Relaxed structures from a DFT study of As on P's site at the P core of the 30° Shockley partial in InP (F-43m)

They can include metastable forms and reference structures, such as a clean host or a free molecule. Learned potentials proposed many of the starting structures, and made any amorphous part.

The defect in the dipole's cell (AsIn288P287), relaxed in r2SCAN:
576
Lattice="22.3452 -20.4671 0.9988 21.172 20.4671 -0.9253 0 0 16.707" pbc="T T T"
P 13.006 9.792 -0.404
In 27.55 7.216 -0.256
P 27.513 9.773 -0.257
In 15.435 10.633 -0.274
In 29.908 10.639 -0.341
P 17.897 6.389 -0.227
P 25.143 6.372 -0.196
In 20.316 7.228 -0.192
P 20.285 9.782 -0.206
In 22.698 10.627 -0.203
P 15.467 13.194 -0.248
P 22.697 13.183 -0.162
In 17.891 14.043 -0.171
In 25.103 14.031 -0.198
In 25.219 3.817 -0.135
P 17.965 16.601 -0.076
P 25.126 16.585 -0.115
In 20.388 17.47 -0.055
In 15.86 0.442 0.034
In 22.939 0.414 0.024
P 13.522 -0.481 0.14
In 27.997 -2.979 0.235
In 13.548 -3.037 0.293
P 30.529 -7.226 0.392
P 32.976 -3.739 0.369
In 11.177 -6.575 0.482
In 32.949 -6.318 0.484
P 11.228 -4.06 0.488
P 8.737 -7.286 0.62
In 6.343 -3.02 0.732
In 35.416 -2.926 0.85
P 6.386 -0.459 0.855
In 4.058 0.468 0.992
P 42.963 -0.439 1.101
In 40.568 0.425 1.169
P 4.394 3.004 1.24
P 35.62 -0.394 1.281
In 6.834 3.851 1.264
P 6.918 6.403 1.414
In 35.925 3.885 1.519
P 9.983 -0.652 1.623
P 35.969 6.437 1.559
In 9.361 7.208 1.618
P 11.91 2.924 1.716
P 33.521 3.127 1.69
In 31.146 7.285 1.703
P 31.13 9.831 1.731
In 11.796 10.677 1.665
In 14.317 3.829 1.841
P 14.248 6.386 1.765
P 28.762 6.385 1.827
P 16.656 9.789 1.825
In 26.312 10.624 1.839
In 28.826 3.824 1.888
P 21.525 6.377 1.904
In 16.673 7.231 1.852
In 23.937 7.222 1.893
P 23.904 9.778 1.883
In 19.076 10.634 1.881
P 19.092 13.192 1.921
P 26.305 13.18 1.875
In 21.507 14.045 1.936
P 31.263 -0.453 1.978
P 19.186 2.976 1.954
P 26.427 2.969 1.957
In 21.599 3.822 1.969
P 21.566 16.603 2.03
In 23.977 17.468 2.001
P 24.174 -0.441 2.109
In 12.244 0.412 2.142
In 19.347 0.427 2.134
In 26.575 0.415 2.071
P 16.946 -0.426 2.185
P 19.529 -17.482 2.299
In 21.934 -16.618 2.252
P 22.006 -14.06 2.337
In 24.421 -13.209 2.342
In 21.995 -6.392 2.34
P 21.928 -3.837 2.263
In 17.101 -2.98 2.299
In 24.341 -2.992 2.271
In 33.508 0.66 2.333
In 17.199 -13.193 2.399
P 24.445 -10.65 2.373
P 17.201 -10.638 2.427
In 19.609 -9.793 2.377
In 26.865 -9.804 2.418
P 19.583 -7.237 2.358
P 26.856 -7.245 2.386
In 14.752 -6.405 2.448
P 14.708 -3.848 2.408
P 29.232 -3.837 2.357
In 31.652 -2.95 2.394
In 29.278 -6.394 2.461
In 9.966 -3.114 2.472
P 31.728 -10.683 2.563
In 12.375 -9.822 2.567
P 12.357 -7.271 2.608
P 34.163 -7.215 2.6
In 7.532 -6.438 2.716
In 36.598 -6.396 2.828
P 7.558 -3.886 2.775
In 7.818 0.374 2.791
P 36.659 -3.838 2.92
In 39.105 -3.007 3.018
P 2.976 -0.438 3.102
P 39.371 -0.458 3.238
In 0.587 0.436 3.162
In 36.98 0.374 3.35
As 8.149 2.932 3.386
P 37.098 2.959 3.572
P 10.598 6.327 3.732
In 34.774 7.267 3.665
In 10.663 3.749 3.765
In 32.379 3.985 3.806
P 32.344 6.514 3.795
In 13.012 7.228 3.836
P 13.011 9.798 3.773
In 29.925 10.655 3.831
In 27.557 7.235 3.917
P 27.524 9.791 3.918
In 15.436 10.644 3.903
P 15.457 13.205 3.93
P 15.531 2.973 3.973
P 30.035 2.967 3.963
In 17.958 3.819 4.028
In 25.219 3.822 4.037
P 17.89 6.376 3.952
P 25.152 6.379 3.978
In 20.309 7.223 3.987
P 20.287 9.781 3.97
In 22.701 10.632 3.975
P 22.714 13.191 4.013
In 17.882 14.045 4.011
In 25.123 14.047 3.978
In 30.122 0.387 4.106
P 22.816 2.971 4.064
P 17.945 16.602 4.114
P 25.186 16.608 4.061
In 20.365 17.466 4.127
P 27.731 -0.451 4.197
P 20.581 -0.437 4.208
In 15.661 0.428 4.237
In 22.976 0.419 4.189
P 23.13 -17.473 4.338
In 25.55 -16.61 4.344
In 20.72 -2.989 4.346
In 18.316 -16.628 4.397
P 25.628 -14.054 4.436
In 20.796 -13.209 4.431
P 23.207 -7.242 4.436
In 18.377 -6.394 4.449
P 18.317 -3.84 4.38
P 25.563 -3.845 4.378
In 27.983 -2.993 4.42
P 13.221 -0.435 4.368
P 18.389 -14.065 4.474
In 28.052 -13.207 4.501
P 20.812 -10.648 4.463
P 28.091 -10.644 4.518
In 16.001 -9.8 4.527
In 23.226 -9.8 4.458
P 15.975 -7.247 4.519
In 25.627 -6.4 4.463
P 32.99 -3.728 4.543
In 13.475 -2.987 4.475
P 13.602 -10.656 4.622
In 30.519 -9.793 4.631
P 30.533 -7.221 4.569
In 11.114 -6.363 4.67
In 32.953 -6.31 4.66
P 11.058 -3.771 4.686
P 8.732 -7.258 4.795
In 6.429 -3.01 4.911
In 35.457 -2.969 5.021
P 6.732 -0.453 5
In 4.293 0.426 5.139
In 33.595 0.653 5.131
P 42.883 -0.442 5.292
In 40.493 0.429 5.372
P 4.43 2.983 5.424
P 35.841 -0.471 5.484
In 6.855 3.841 5.515
P 6.93 6.398 5.594
In 35.952 3.894 5.677
P 35.978 6.443 5.741
In 9.367 7.211 5.79
In 11.796 10.679 5.841
P 11.865 2.893 5.947
P 33.565 3.104 5.862
P 14.236 6.366 5.948
In 31.139 7.296 5.901
P 31.128 9.84 5.912
In 14.292 3.802 6.043
In 28.814 3.83 6.03
P 28.757 6.39 6
In 16.663 7.221 6.028
P 16.651 9.782 5.998
In 26.311 10.619 6.016
P 19.193 2.976 6.129
P 26.418 2.97 6.131
In 21.605 3.822 6.144
P 21.528 6.376 6.079
In 23.94 7.22 6.067
P 23.903 9.776 6.059
In 19.073 10.629 6.056
P 19.095 13.187 6.092
P 26.299 13.173 6.058
In 21.509 14.044 6.107
P 31.47 -0.381 6.181
P 21.573 16.603 6.194
In 23.982 17.477 6.159
P 16.968 -0.436 6.282
P 24.147 -0.445 6.302
In 19.363 0.426 6.269
In 26.538 0.415 6.272
In 21.92 -16.615 6.43
P 21.924 -3.839 6.449
P 19.511 -17.48 6.476
P 22 -14.057 6.514
In 24.414 -13.198 6.522
P 24.446 -10.641 6.549
P 19.581 -7.236 6.543
In 21.993 -6.393 6.521
P 14.709 -3.857 6.534
P 29.259 -3.814 6.53
In 17.101 -2.988 6.455
In 24.337 -2.994 6.452
In 17.207 -13.189 6.575
P 17.203 -10.635 6.612
In 19.611 -9.792 6.557
In 26.868 -9.794 6.597
P 26.866 -7.234 6.562
In 14.758 -6.412 6.605
In 29.291 -6.376 6.637
In 31.682 -2.905 6.57
In 12.109 0.402 6.565
P 31.73 -10.682 6.738
In 12.375 -9.827 6.702
P 12.36 -7.278 6.698
P 34.161 -7.215 6.778
In 7.528 -6.455 6.906
In 9.927 -3.102 6.914
In 36.595 -6.399 7.019
P 7.529 -3.909 7
P 36.647 -3.843 7.128
In 39.085 -2.992 7.208
P 3.004 -0.427 7.192
In 7.682 0.447 7.227
In 0.608 0.436 7.28
P 39.311 -0.441 7.462
In 36.919 0.453 7.606
P 8.091 2.965 7.598
P 9.934 -0.627 7.739
P 37.099 3.008 7.762
In 34.761 7.28 7.84
In 10.562 3.75 7.95
P 10.577 6.327 7.911
P 13.006 9.793 7.949
In 32.365 3.902 7.953
P 32.353 6.456 7.961
In 12.999 7.221 8.013
In 29.909 10.64 8.013
P 29.998 3 8.128
P 17.898 6.39 8.128
In 27.55 7.217 8.098
P 20.286 9.784 8.148
P 27.514 9.773 8.097
In 15.436 10.633 8.08
P 15.467 13.194 8.106
In 30.178 0.453 8.21
P 15.565 2.977 8.151
P 22.812 2.967 8.245
In 17.976 3.839 8.201
In 25.219 3.817 8.218
P 25.143 6.373 8.158
In 20.317 7.229 8.163
In 22.699 10.629 8.151
P 22.7 13.185 8.192
In 17.891 14.043 8.183
In 25.105 14.034 8.156
P 25.13 16.59 8.24
P 27.784 -0.435 8.343
P 17.964 16.601 8.278
In 20.387 17.47 8.299
P 20.535 -0.432 8.393
In 15.862 0.442 8.389
In 22.94 0.414 8.377
P 23.13 -17.474 8.506
In 25.548 -16.612 8.508
In 20.702 -2.984 8.524
P 13.525 -0.48 8.495
In 18.328 -16.618 8.583
P 25.63 -14.054 8.603
In 20.799 -13.205 8.611
P 20.819 -10.646 8.641
In 23.231 -9.797 8.637
P 23.215 -7.239 8.613
In 18.363 -6.39 8.628
In 25.633 -6.393 8.638
P 18.294 -3.832 8.559
P 25.576 -3.837 8.553
In 13.549 -3.036 8.647
In 27.997 -2.979 8.589
P 18.393 -14.058 8.654
In 28.056 -13.209 8.676
P 28.09 -10.646 8.695
In 15.985 -9.795 8.704
P 15.955 -7.238 8.7
P 30.529 -7.225 8.746
P 32.975 -3.739 8.722
P 13.575 -10.63 8.799
In 30.518 -9.798 8.807
In 11.177 -6.569 8.837
In 32.949 -6.318 8.838
P 11.227 -4.052 8.845
P 8.738 -7.286 8.974
In 6.346 -3.007 9.091
In 35.416 -2.926 9.203
P 6.394 -0.443 9.223
In 4.06 0.47 9.349
P 42.962 -0.44 9.456
In 40.567 0.425 9.523
P 35.619 -0.394 9.634
P 4.406 3.005 9.603
In 6.858 3.836 9.671
P 6.921 6.393 9.778
In 35.925 3.885 9.872
P 35.969 6.437 9.912
P 9.977 -0.638 9.983
P 33.52 3.127 10.043
In 9.359 7.209 9.974
In 11.795 10.676 10.019
P 11.895 2.923 10.077
P 14.245 6.385 10.119
In 31.147 7.284 10.056
P 31.131 9.83 10.084
In 14.305 3.828 10.201
In 28.827 3.824 10.241
P 28.763 6.385 10.18
In 16.671 7.23 10.206
In 23.938 7.223 10.247
P 16.654 9.788 10.179
P 23.904 9.779 10.237
In 19.075 10.634 10.235
In 26.313 10.625 10.192
P 26.306 13.182 10.229
P 31.263 -0.453 10.332
P 19.187 2.976 10.31
P 26.428 2.969 10.31
In 21.6 3.822 10.323
P 21.526 6.377 10.258
P 19.092 13.192 10.274
In 21.506 14.045 10.29
In 26.576 0.415 10.424
P 21.566 16.602 10.383
In 23.976 17.468 10.355
P 16.947 -0.427 10.54
P 24.175 -0.441 10.462
In 12.245 0.411 10.497
In 19.348 0.427 10.488
In 21.93 -16.617 10.608
P 21.928 -3.837 10.616
In 24.341 -2.991 10.623
P 19.526 -17.482 10.654
P 22.004 -14.059 10.691
In 24.419 -13.208 10.697
P 24.444 -10.649 10.727
In 19.609 -9.793 10.729
P 19.583 -7.237 10.711
P 26.855 -7.243 10.74
In 21.995 -6.391 10.693
P 29.232 -3.837 10.711
In 17.103 -2.981 10.653
In 31.652 -2.95 10.748
In 33.508 0.66 10.686
In 17.199 -13.193 10.751
P 17.201 -10.638 10.78
In 26.863 -9.8 10.774
In 14.753 -6.406 10.801
In 29.278 -6.393 10.815
P 14.709 -3.848 10.762
In 9.963 -3.104 10.828
P 31.727 -10.683 10.917
In 12.375 -9.822 10.919
P 12.358 -7.271 10.961
P 34.163 -7.217 10.954
In 7.533 -6.437 11.07
P 7.56 -3.885 11.129
In 36.598 -6.397 11.182
In 7.825 0.43 11.153
P 36.658 -3.839 11.274
In 39.104 -3.008 11.372
P 2.975 -0.439 11.455
In 0.586 0.436 11.516
P 39.37 -0.459 11.592
In 36.979 0.374 11.704
P 8.138 2.928 11.734
P 37.096 2.958 11.925
In 34.774 7.266 12.018
In 10.594 3.727 12.104
P 10.585 6.311 12.084
P 32.344 6.514 12.149
P 13.006 9.788 12.127
In 32.379 3.985 12.159
In 13.001 7.215 12.19
In 29.926 10.654 12.184
P 15.527 2.971 12.326
P 30.035 2.967 12.317
P 17.889 6.375 12.306
P 25.152 6.379 12.332
In 20.309 7.223 12.341
In 27.557 7.235 12.27
P 20.287 9.781 12.324
P 27.525 9.791 12.271
In 15.431 10.638 12.257
In 22.701 10.632 12.328
P 15.455 13.201 12.283
In 25.124 14.05 12.332
P 22.817 2.97 12.418
In 17.955 3.818 12.382
In 25.22 3.822 12.391
P 22.715 13.192 12.367
In 17.88 14.042 12.365
P 25.191 16.612 12.414
In 22.976 0.419 12.542
In 30.122 0.387 12.46
P 17.943 16.6 12.467
In 20.363 17.464 12.48
P 27.731 -0.451 12.551
P 20.582 -0.438 12.561
In 15.661 0.426 12.59
P 23.129 -17.473 12.692
In 25.548 -16.61 12.697
P 18.318 -3.841 12.734
P 25.563 -3.843 12.732
In 20.72 -2.989 12.7
P 13.222 -0.436 12.722
In 18.313 -16.628 12.751
P 18.387 -14.065 12.827
P 25.628 -14.053 12.789
In 20.794 -13.207 12.784
P 20.811 -10.647 12.817
In 23.225 -9.798 12.811
P 23.206 -7.241 12.79
In 18.378 -6.395 12.803
In 25.625 -6.398 12.816
In 13.476 -2.988 12.828
In 27.983 -2.993 12.773
In 28.052 -13.205 12.857
P 28.09 -10.643 12.872
In 16.001 -9.8 12.88
P 15.975 -7.248 12.872
P 30.533 -7.221 12.922
P 32.99 -3.728 12.897
P 13.602 -10.657 12.975
In 30.518 -9.793 12.985
In 11.115 -6.363 13.022
In 32.953 -6.311 13.013
P 11.059 -3.771 13.037
P 8.733 -7.26 13.148
In 6.433 -3 13.259
P 6.738 -0.44 13.346
In 35.457 -2.969 13.375
In 4.293 0.428 13.49
In 33.594 0.653 13.485
P 42.881 -0.443 13.645
In 40.491 0.428 13.726
P 35.841 -0.471 13.838
P 4.444 2.983 13.766
In 6.882 3.819 13.811
P 6.931 6.382 13.938
In 35.951 3.894 14.032
P 35.977 6.443 14.095
In 9.363 7.208 14.141
P 33.564 3.104 14.216
In 11.795 10.676 14.194
P 11.842 2.887 14.285
P 14.231 6.361 14.3
In 31.139 7.296 14.254
P 31.128 9.839 14.265
In 14.274 3.796 14.389
In 28.815 3.83 14.383
P 21.528 6.376 14.432
P 28.757 6.39 14.353
In 16.658 7.218 14.381
In 23.939 7.22 14.42
P 16.649 9.778 14.352
P 23.902 9.775 14.413
In 19.071 10.627 14.409
In 26.31 10.618 14.369
P 19.094 13.185 14.446
P 26.298 13.172 14.411
P 31.47 -0.381 14.534
P 19.194 2.975 14.48
P 26.418 2.969 14.484
In 21.605 3.821 14.497
In 21.508 14.044 14.46
P 21.573 16.602 14.547
In 23.982 17.477 14.51
P 16.968 -0.437 14.635
In 19.363 0.425 14.622
In 26.538 0.416 14.626
P 24.147 -0.445 14.656
P 19.509 -17.48 14.829
In 21.916 -16.614 14.782
P 21.924 -3.838 14.803
In 17.102 -2.989 14.808
In 24.337 -2.994 14.807
P 21.998 -14.056 14.867
In 17.206 -13.189 14.929
In 24.412 -13.197 14.873
P 24.445 -10.639 14.902
In 19.61 -9.792 14.911
In 26.866 -9.791 14.949
P 19.581 -7.236 14.897
P 26.865 -7.231 14.915
In 21.992 -6.393 14.875
P 14.71 -3.858 14.887
P 29.259 -3.814 14.884
In 31.682 -2.905 14.923
In 12.104 0.401 14.917
P 17.203 -10.635 14.966
P 12.36 -7.28 15.049
In 14.758 -6.413 14.958
In 29.29 -6.376 14.99
P 31.729 -10.684 15.09
In 12.375 -9.829 15.055
P 34.161 -7.217 15.131
In 7.527 -6.457 15.257
P 7.529 -3.911 15.346
In 9.927 -3.109 15.265
In 36.595 -6.401 15.372
P 36.646 -3.844 15.482
P 3.003 -0.428 15.541
In 39.085 -2.993 15.561
In 0.607 0.436 15.631
In 7.684 0.444 15.579
P 39.311 -0.441 15.816
P 8.092 2.965 15.921
In 36.919 0.453 15.959
P 9.934 -0.636 16.089
P 37.099 3.008 16.116
In 34.761 7.28 16.194
In 10.561 3.748 16.301
In 32.365 3.902 16.307
P 10.576 6.325 16.262
P 32.353 6.456 16.315
In 12.999 7.219 16.367
P 15.564 2.976 16.493
P 29.998 3 16.482
In 30.178 0.453 16.564
P 22.812 2.967 16.598
In 17.975 3.838 16.55
P 20.534 -0.432 16.747
P 27.784 -0.434 16.697
In 25.55 -16.612 16.848
P 23.131 -17.474 16.854
In 18.328 -16.618 16.937
P 18.294 -3.832 16.913
P 25.576 -3.836 16.907
In 20.701 -2.984 16.878
P 18.392 -14.058 17.008
P 25.63 -14.055 16.952
In 20.799 -13.205 16.965
In 28.056 -13.209 17.017
P 20.818 -10.646 16.994
P 28.09 -10.647 17.043
In 23.231 -9.796 16.991
P 23.215 -7.239 16.967
In 18.362 -6.389 16.982
In 25.633 -6.393 16.992
In 15.984 -9.795 17.058
P 15.955 -7.238 17.054
P 13.575 -10.63 17.153
In 30.518 -9.798 17.159
